Simulation summary

r2SCAN+rVV10+SOC gives Sb at the As position (5-fold site) in ordered Hf<sub>0.5</sub>Zr<sub>0.5</sub>GeAs (P4mm, tetragonal) (1 of 8 replaced) a DOS within ~0.4 eV of E<sub>F</sub> of 0.312 states/eV per atom.
HSE06 predicts that neutral Mo on the W site (site 3 of 3) in MoW<sub>6</sub>Nb (P4/mmm, tetragonal) (periodic cell with 32 atoms) has a DOS within ~0.4 eV of E<sub>F</sub> of 0.321 states/eV per atom.
r2SCAN gives an InIrHf(10-10) slab (P-62m, hexagonal) (8.8 Å thick film) an avg. NN distance r<sub>NN</sub> of 2.628 angstrom, a film thickness (nucleus to nucleus) of 7.873 angstrom and a minimum nearest-neighbour distance of 2.529 angstrom.
HSE03 gives an ordered Cd<sub>0.6</sub>Hg<sub>0.4</sub>S<sub>0.4</sub>Te<sub>0.6</sub>(010) slab (Cm, monoclinic) (8.8 Å thick film) a calculated smallest valence-to-conduction band gap at the same k-point of 1.760 eV.
PET-MAD-S 1.6 (machine-learned potential) predicts that a neutral vacant Sb site (next to 3 Cu) in CuPtBa<sub>2</sub>Sb<sub>2</sub> (P-6m2, hexagonal) (24-atom supercell, referenced to the pure elements) has a ΔE<sub>f</sub> of 3.31 eV.
BEEF-vdW predicts that the (010) surface of Y6PSe3S2 (C2/m) (17.7 Å film) has a work function Φ of 2.96 eV.
SOGGA predicts that a TiLiRb<sub>2</sub>Cl<sub>6</sub>(10-10) slab (P-3m1, trigonal) (12.1 Å thick film) (remark: doubtful: it includes the strain energy of another functional's geometry) has a surface energy γ of 0.10 J/m².
HSE06 predicts that ZnCdSn2Sb4 (I-4) has a calculated bandgap energy of 0.31 eV.
PBEsol predicts that a neutral vacant As site in In<sub>4</sub>NPAs<sub>2</sub> (P-42m, tetragonal) (32-atom supercell, referenced to the pure elements) has a ΔE<sub>f</sub> of 1.33 eV.
PBEsol predicts that the (110) surface of RhAsS (P213) (4.1 Å film) has an IP of 5.16 eV.
SevenNet-l3i5 (machine-learned potential) predicts that Nb<sub>5</sub>Ta<sub>5</sub>C<sub>2</sub>N<sub>3</sub> (P3m1, trigonal) has a ΔE<sub>f</sub> of -0.70 eV atom⁻¹.
HSE06 predicts that As at the Se position (site 4 of 8) in ordered Cd<sub>0.5</sub>Hg<sub>0.125</sub>Zn<sub>0.375</sub>Se (P3m1, trigonal) (1 of 24 replaced) (remark: doubtful: a missing or small moment may come from starting with too little spin, or none) has a calculated largest gap near E<sub>F</sub> of 1.053 eV, a total spin moment per cell of 0.000 μB and a highest spin magnetic moment among all atomic sites of 0.001 μB.
r2SCAN predicts that a Pd<sub>8</sub>Si<sub>2</sub>P(110) slab (C2/m, monoclinic) (7.7 Å thick film) has a surface energy γ of 1.55 J/m².
HSE06 gives a VMg<sub>5</sub>O<sub>6</sub>(010) slab (C2/m, monoclinic) (9.0 Å thick film) a highest spin magnetic moment among all atomic sites of 2.242 μB.
r2SCAN predicts that Y<sub>2</sub>O<sub>2</sub>Se (I4/mmm, tetragonal) has a V/N of 17.6 Å^3/atom.
LDA gives Zr<sub>2</sub>S<sub>3</sub>OI<sub>4</sub> (P1, triclinic) (remark: doubtful: it includes the strain energy of another functional's geometry) a ΔE<sub>f</sub> of -1.51 eV atom⁻¹.